compound	case	method	remark	¹¹⁵In quadrupole coupling C_Q (eQV_zz/h) [MHz]	electric field gradient asymmetry parameter
amorphous InGaZnO4 with a low mass density of 5.53 g cm⁻³	In atom (bonded to 5 O; to 6 O without the defect; 2.52 Å from the defect) at interstitial H (charge -1; as a hydroxyl; nearest metals Zn at 2.4 Å, In at 2.5 Å, In at 2.5 Å, In at 2.6 Å and Ga at 2.9 Å)	r²SCAN	such values missed their lab check, which had only other elements; a learned potential made the glass; it may ionize in a larger cell; metals trap two of the electrons, and in HSE06 such forms are almost never as stable as charge +1	282	0.72